First-principles data

optB88-vdW predicts that Pt₄Cr in I4/m, tetragonal (remark: not the ground state) has an electronic density of states near the Fermi level (within about 0.2 eV) of 1.382 states/eV per atom, an electron spin polarization in an energy window around E_F of 12.33 % and a largest on-site spin moment of 1.894 Bohr magnetons.
r2SCAN+SOC predicts that Lu4SbSe3 in I4/mmm has a heat of formation of -1.62 eV per atom.
MACE-MPA-0 (machine-learned potential) predicts that BeO₂ in Pa-3, cubic has a lowest optical-branch frequency at the BZ center (negative for an imaginary mode) of -110.6 cm⁻¹.
HSE06+D3(BJ) predicts that C₁₆H₂₂Br₆F₂Sb₂Sn in P-1, triclinic has a computed energy band gap of 2.97 eV.